First-principles data

## MgNb2Si (Fmm2)
r²SCAN results
formation energy per atom: -0.38 eV per atom

## AgGeIO6 (P312, no. 149)
HSE06 results
calculated band gap E_g: 1.74 eV

## ZnGaAlO4 (C2/m)
r²SCAN results
calculated E_g (direct): 3.99 eV

## TaAgBa2O5 (R3, no. 146)
r²SCAN results
calculated E_g (direct): 2.62 eV

## FeMn2YSr2O9 (P3, no. 143)
r2SCAN+U results
calculated E_g (direct): 1.49 eV

## GdSc3O6 (P63/m)
r²SCAN results
largest site-resolved magnetic moment: 6.88 Bohr magnetons
saturation magnetization: 0.00 T
magnetic energy difference ΔE = E_other − E_FM (lowest-energy other order): -1 meV per magnetic atom

## AlCa2AsO6 (P21/c, no. 14)
HSEsol results
calculated E_g (direct): 5.06 eV
ρ: 4.71 g/cm³
energy relative to competing phases: 57 meV per atom

## MoLuGe (P4/nmm, no. 129)
r²SCAN results
mean atomic volume: 18.8 Å3/atom

## Pd7CoY8Sb8 (F-43m, no. 216), (310) facet, no spin
r2SCAN+rVV10 results
γ_surf: 1.45 J/m2

## NbTeF2 (P-1, no. 2)
r2SCAN+rVV10 results
formation energy per atom: -2.14 eV per atom

## Al4Be15O21 (Cm, no. 8)
HSE06 results
ρ: 3.27 g/cm³
energy relative to competing phases: 47 meV per atom

## MgIrAs2Se6 (Pbca)
r2SCAN+rVV10 results
formation energy per atom: -0.42 eV per atom

## Co8Ni5 (R-3m)
r²SCAN results
elastic shear modulus: 60 GPa
Young's modulus: 165 GPa

## Bi2SrO6 (P-31m, no. 162)
HSE06 with spin-orbit coupling results
calculated band gap E_g: 2.79 eV
experimental value: optical gap 2.0 eV (diffuse reflectance)

## Li2Sc3AsS4 (R-3m)
r²SCAN results
mean atomic volume: 18.7 Å3/atom

## Nb4TiTe2S6 (P-1, no. 2), (001) facet
r²SCAN results
γ_surf: 0.55 J/m2

## face-centered cubic gold, (331) facet
r²SCAN results
γ_surf: 1.00 J/m2
experimental value: Au (Fm-3m): mean surface energy 1.41 J/m² (at melting point, in vacuum, zero creep)

## ZnAu6Mn (C2/m, no. 12)
r²SCAN results
mean atomic volume: 16.8 Å3/atom

## Fe3La2O7 (P21, no. 4), (10-2) facet
r²SCAN results
IP: 4.47 eV

## PmScSiO5 (P4/nmm)
r²SCAN results
mean atomic volume: 11.0 Å3/atom

## strontium carbonate (C2/c, no. 15)
r²SCAN results
formation energy per atom: -2.15 eV per atom
experimental value: SrCO3 (Pnma): formation enthalpy -1220.1 kJ/mol (298 K)

## MoAsO4 (P21/c, no. 14), gap: HSE06, wavelength: 490, thickness: 500
r2SCAN+U with independent particles and HSE06's gap results
variation of the optical absorption onset with polarisation: 0.96 eV
abs. coeff. (490 nm): 2.37 per μm
theoretical maximum solar cell efficiency for a film 500 nm thick: 13.7 %
independent-particle electronic dielectric constant: 4.88

## MnCuN (P4/mmm, no. 123)
r²SCAN results
B_0: 156 GPa

## AlIr5Sc2B2 (P4/mbm, no. 127), compare: mixture
LDA results
DFT-LDA atomic volume: 12.83 Å3/atom
E_form calculated within the LDA: -0.946 eV per atom